Computed values

Within r²SCAN+rVV10, the reaction Si-N + H2 → Si-H + H-N of one molecule with one Si-N bond in hydrogenated amorphous silicon carbonitride (SiCN:H) with 21% H (modelled as Si46N32C26H28) (at one 1.74 Å bond picked as typical, with the attacked Si bonded to 2 N and 2 C, and the leaving N to 3 Si at angles of 90° and 129° to the bond, before the molecule comes) (remark: the glass is a bond-switching model) is found to have a net Bader charge of the silicon atom under attack of 2.96 e and a Bader effective charge of the departing N atom of -2.32 e.
The reaction Si-O + H2S → Si-SH + H-O of one molecule with one Si-O bond in HfSiO₄ (amorphous) (in the product structure for one 1.6 Å bond of the attacked SiO4 unit, selected for low transition-state energy, the leaving O bridging 2 Si at an angle of 130°) was studied in r²SCAN+rVV10 (remark: a learned potential made the glass; the molecule splits at another bond first; the attacked bond doesn't fully break), where its net Bader charge of the silicon atom under attack equals 3.14 e, its Bader effective charge of the departing O atom equals -1.54 e, its Bader charge of the sulfur from the molecule equals -0.67 e and its Bader charge on the transferred H atom equals 0.67 e.